Simulation summary

formula, space group, system, method, remark, result
"second transition state in the aqueous cleavage of the Si-O bond of Si-OH at a corner of the cage Si4O6, whose other corners bear H (a cluster model of SiO2) by water", -, "3 further explicit waters, in pure water, associative path; at this point: H transfer", ωB97M-V/SMD//B3LYP-D4, -, Si-O Wiberg bond order (bond to the leaving group) 0.72; intrinsic atomic orbital charge on the central Si 1.86 e; intrinsic atomic orbital charge on the leaving O -0.86 e
polar orthorhombic HfO2, "Pca21, no. 29", "In dopant on a Hf site, charge -2, spin 1/2, about C1 symmetry, nucleus: In with 5 O at 2.15 to 2.41 Å, part of the defect and with the most spin", HSE, this charge is never the stable one; the electron may be partly the host's own; the isotropic part lacks core polarization, principal ¹¹⁵In hyperfine value (smallest in size) 12727 MHz; principal ¹¹⁵In hyperfine value (middle in size) 12728 MHz; principal ¹¹⁵In hyperfine value (largest in size) 12792 MHz
"N(CH3)2-precovered (3.7 nm⁻²), Si-terminated Mo3Si(110) with adsorbed SiH2I2", -, A = 1.35 nm², r²SCAN+rVV10//rev-vdW-DF2, "the same calculation in rev-vdW-DF2 missed its lab check on clean surfaces; the layer rearranges into a higher form than its reference, and a lower one may exist; an adsorbed state may be short-lived; it may split as it lands; the search may have missed a lower arrangement of the layer", change in adsorption energy from the clean surface (positive if weaker) 0.43 eV
"(010) face of orthorhombic NiSi (Pnma, b shortest), initially bare, with sulfur adsorbed at an areal density of 0.9 atoms nm⁻²", -, cell area 1.13 nm², r²SCAN+rVV10, "a rebuilt layer, which a real surface needn't reach; the starting surface has a lower form", mean Bader charge (added S bonded to 1 Ni and 2 Si) -1.16 e; mean S-Ni bond length (added S bonded to 1 Ni and 2 Si) 2.352 Å; mean S-Si bond length (added S bonded to 1 Ni and 2 Si) 2.228 Å
the gas-phase oxidative addition Rh(Me-amd)(CO) + H2S → RhH(Me-amd)(SH)(CO), -, "Me-amd: N,N'-dimethylacetamidinate", ωB97X-D3(BJ), -, Hirshfeld charge on the Rh in the product 0.36 e
clean Ni(111), -, "C atom (in C2H5S; bonded to 2 H, C and S) of reacted EtSH (split into C2H5S (on Ni) and H (on Ni)), θ = 1.20 nm⁻²", PBEsol ΔSCF on r²SCAN+rVV10 geometries, "its lab check passed, but had no case like this; other products may be lower", "core-level C 1s binding energy (from the Fermi level, calibrated to one measured line) 284.88 eV"
amorphous In-Zn-O with In:Zn = 2:1, -, "In atom (bonded to 6 O; 3.34 Å from the defect) at an O vacancy holding one H (charge -1; as H on metal; the missing O was bonded to 2 In and 2 Zn; nearest metals Zn at 1.8 Å, In at 1.8 Å, Zn at 2.3 Å, In at 2.3 Å and Zn at 3.3 Å)", r²SCAN, "such values missed their lab check, which had only other elements; a learned potential made the glass; the structure isn't a minimum in HSE06; it may ionize in a larger cell; metals trap two of the electrons, and in HSE06 such forms are almost never as stable as charge +1", quadrupole coupling C_Q of ¹¹⁵In -302 MHz; field-gradient asymmetry η 0.70
vapor-phase oxidative addition (OA) step Pt(CH3)2 + GeH4 → PtH(GeH3)(CH3)2, -, -, ωB97X-D3(BJ), "a species has a lower, rearranged form; the bond is only partly broken in the product", reaction entropy at 298 K and 1 bar -128.7 J/(mol K); zero-point contribution to the reaction enthalpy 7.3 kJ/mol
Si2V, "P6222, no. 180", "C in an interstitial position, C in its ground-state site, adjacent to 4 Si and 4 V, diamond as the carbon reference state", RPBE on rescaled r²SCAN geometries, not checked against measurements, solution energy (without zero-point energy) 2.73 eV
amorphous In-Ga oxide (In:Ga = 3:1), -, "In atom (bonded to 6 O; 2.51 Å from the defect) at interstitial H (charge -1; as a hydroxyl; nearest metals In at 2.5 Å, In at 2.5 Å, In at 2.6 Å, In at 2.8 Å and In at 3.2 Å)", HSE06 on r²SCAN geometries, "such values missed their lab check, which had only other elements; a learned potential made the glass; metals trap two of the electrons, and in HSE06 such forms are almost never as stable as charge +1; includes a lasting rearrangement of the glass", quadrupole coupling C_Q of ¹¹⁵In 167 MHz
bilayer of a-Hf0.5Zr0.5O2 on top of a-SiO2, -, Hf atom (bonded to 1 H at 1.80 Å and 5 O at 2.04 to 2.27 Å; bonded to the added H; 1.0 Å into the amorphous Hf0.5Zr0.5O2 from the interface) at interstitial H (charge -1; 0.5 Å into the amorphous SiO2 from the interface) in a stack, r²SCAN ΔSCF on HSE06 geometries, atoms' shifts narrowly missed their lab check; one small model of the interface; includes a wider rearrangement of the stack; the frozen core made Hf's shifts 21% too large in test molecules, core-level Hf 4f binding-energy shift (relative to the mean line inside the amorphous Hf0.5Zr0.5O2 without the defect) -0.25 eV
clean Co(0001), -, "O atom (bonded to H and O, and to Co of the surface) of intact adsorbed H2O2, θ = 1.19 nm⁻²", r²SCAN ΔSCF on r²SCAN+rVV10 geometries, "not checked against measurements; at best metastable, as a reacted form is lower", "core-level O 1s binding-energy shift (relative to O bonded to H and O in gaseous H2O2, after adding the adsorbate-free surface's work function) -3.16 eV; initial-state part of the O 1s shift (relative to O bonded to H and O in gaseous H2O2, after adding the adsorbate-free surface's work function) 1.63 eV; final-state (screening) part of the O 1s shift (relative to O bonded to H and O in gaseous H2O2, after adding the adsorbate-free surface's work function) -4.79 eV"